Simulation summary

CuIrMgSc (F-43m) by r2SCAN meta-GGA -> N(E) within ~0.2 eV of EF 0.507 states/eV per atom, average Fermi velocity 5.331 10⁵ m/s, shear modulus (VRH average) 43.37 GPa, VRH Young's modulus 116.6 GPa, elastic stiffness constant C11 155.1 GPa, elastic stiffness constant C12 109.7 GPa
Se5SnZn4 (I4/mmm) by DFT (PBEsol) -> N(E) within ~0.2 eV of EF 0.210 states/eV per atom
GaLu3Zn2 (P4/mmm) by optB88-vdW -> N(E) within ~0.2 eV of EF 0.763 states/eV per atom
Al3CoCuNi (P3m1), (11-20) in-plane biaxial strain of +1.6% by WC -> N(E) within ~0.2 eV of EF 0.416 states/eV per atom
AlCuMo3Nb3 (Pmm2) by HSE06 hybrid DFT -> N(E) within ~0.2 eV of EF 0.805 states/eV per atom
ordered CuSn0.5Ge0.5Te2 (Fmm2), in the unit cell of Na2SnGeTe4 by WC -> N(E) within ~0.2 eV of EF 0.451 states/eV per atom
HfTiIr2Ag2Ga2 (P-4m2), on the lattice of HfTiIr2Cu2Ga2 by SG4 -> N(E) within ~0.2 eV of EF 0.646 states/eV per atom
TaSe2 (R-3m), +3% biaxial strain in the (0001) plane by optPBE-vdW -> N(E) within ~0.2 eV of EF 0.673 states/eV per atom, average Fermi velocity 4.092 10⁵ m/s, strain energy per atom 17.19 meV/atom, mean biaxial stress (tension positive) 3.720 GPa
Ca2ScAg3 (P4/mmm) by WC -> N(E) within ~0.2 eV of EF 0.751 states/eV per atom
Au3Ir (I4/mmm), in the unit cell of IrPt3 by DFT (PBEsol) -> N(E) within ~0.2 eV of EF 0.967 states/eV per atom, average Fermi velocity 3.237 10⁵ m/s, intraband plasma frequency ωp (isotropic average) 5.363 eV, ħω_p,ab 5.663 eV, c-axis Drude plasma frequency 4.705 eV, direction-averaged resistivity scaling figure of merit (ρ0λ) 8.557 10⁻¹⁶ Ω m²
C2VW (Pmm2) by r²SCAN+SOC -> N(E) within ~0.2 eV of EF 0.708 states/eV per atom, average Fermi velocity 2.964 10⁵ m/s
Au2Cu2SbSn (I4mm), (001) in-plane biaxial strain of +2% by r2SCAN meta-GGA -> N(E) within ~0.2 eV of EF 0.277 states/eV per atom, mean biaxial stress (tension positive) 1.536 GPa
HfSnZr (P4/nmm) by WC -> N(E) within ~0.2 eV of EF 0.751 states/eV per atom
ordered Zr0.5Hf0.5SeTe (P2/m) by HSE06+D3(BJ) -> N(E) within ~0.2 eV of EF 0.080 states/eV per atom, shear modulus (VRH average) 29.03 GPa, VRH Young's modulus 69.24 GPa, polycrystalline Poisson's ratio ν (Hill average) 0.193
ordered WVSi1.5Ge0.5 (Pm) by HISS -> N(E) within ~0.2 eV of EF 0.437 states/eV per atom
WTi2VC4 (Pmm2), on the lattice of WMo2VC4 by r²SCAN-L -> N(E) within ~0.2 eV of EF 0.880 states/eV per atom
TaWS2Se2 (P3m1), +3% biaxial strain in the (0001) plane by HSEsol -> N(E) within ~0.2 eV of EF 0.370 states/eV per atom
Au2Ge2HfY (P-3m1) by r2SCAN meta-GGA (remark: doubtful: it relaxed to a cell whose proportions differ from the given one's by over 8%) -> N(E) within ~0.2 eV of EF 0.494 states/eV per atom
AlLaPd2 (Pmmn) by HSE06 hybrid DFT (remark: doubtful) -> N(E) within ~0.2 eV of EF 0.411 states/eV per atom
In2TaTi3 (P4/mmm) by LAK -> N(E) within ~0.2 eV of EF 0.603 states/eV per atom
Ag4LaZn2 (I4/mmm), in the unit cell of LaAg4Al2 by r2SCAN meta-GGA -> N(E) within ~0.2 eV of EF 0.467 states/eV per atom
GePt2 (P63/mmc) by HSE06 hybrid DFT -> N(E) within ~0.2 eV of EF 0.359 states/eV per atom
AuZn2Zr (Fm-3m), in the unit cell of TiAuZn2 by vdW-DF-cx -> N(E) within ~0.2 eV of EF 0.470 states/eV per atom, average Fermi velocity 4.634 10⁵ m/s
LiMg2 (C2/c) by DFT-LDA -> N(E) within ~0.2 eV of EF 0.445 states/eV per atom
NiAu2Zn (Pmmm) by DFT (PBEsol) -> N(E) within ~0.2 eV of EF 0.487 states/eV per atom, average Fermi velocity 6.018 10⁵ m/s
Ta2NbSi2 (P4/mbm) by PBEsol+SOC -> N(E) within ~0.2 eV of EF 0.606 states/eV per atom
Cu2RuW (Amm2) by rev-vdW-DF2 -> N(E) within ~0.2 eV of EF 0.674 states/eV per atom
Ga2Al2N3P (P3m1), on the lattice of In2Al2N3P by HSE06 hybrid DFT -> N(E) within ~0.2 eV of EF 0.051 states/eV per atom
ordered Zr0.5Ti0.5NbN2 (Pmm2) by WC -> N(E) within ~0.2 eV of EF 0.373 states/eV per atom
CdFe2PSi (I4mm) by HSE06 hybrid DFT -> N(E) within ~0.2 eV of EF 0.600 states/eV per atom
GePb (Cm), in the unit cell of SnGe by r2SCAN meta-GGA -> N(E) within ~0.2 eV of EF 0.282 states/eV per atom
titanium mononitride (TiN) (P-62m) by r2SCAN meta-GGA -> N(E) within ~0.2 eV of EF 0.846 states/eV per atom